BLYP run on NiAg2Cu3Ir intermetallic in Cm, No. 8 (remark: doubtful: it includes the strain energy of another functional's geometry) finished: NiAg2Cu4–NiAg2Ir4 mixing energy (Cm endmembers as reference) = 41.10 meV per atom
DFT-r2SCAN run on B2 ScPt, (110) slab, film 13.8 angstroms in thickness finished: density of states within about 0.2 eV of the Fermi energy = 0.581 states/eV per atom
DFT-HSE06 run on ordered In0.625Al0.375N in Pm, No. 6, sulfur substituting for nitrogen (site 1 of 6), site fraction 1/16 finished: substitution energy = 1.21 eV
DFT-PBEsol run on SrCa2Al intermetallic, (110)-cut slab, film thickness ~8 Å, plane indexed on the ordered lattice, Sc replacing the outermost Ca atoms finished: electron work function = 3.12 eV
PET-MAD-S 1.6 (machine-learned potential) run on TaW2Mo intermetallic in P4/mmm, No. 123, scandium substituting for tantalum, site fraction 1/8 finished: substitution energy = 0.57 eV
WC run on InGa2As3 (indium gallium arsenide) in P31m, No. 157, germanium substituting for arsenic (next to 4 Ga), site fraction 1/18 finished: theoretical occupied-unoccupied gap = 0.000 eV
optB88-vdW run on ordered Hf0.2Zr0.8Se2 in C2/m, No. 12, isolated sheet, 2 ML finished: theoretical electronic band gap = 0.48 eV
HISS run on InGa3Al2As6 (indium gallium aluminum arsenide) in Pm, No. 6 finished: theoretical largest spacing between adjacent energy levels near the Fermi level = 1.692 eV, theoretical occupied-unoccupied gap = 1.692 eV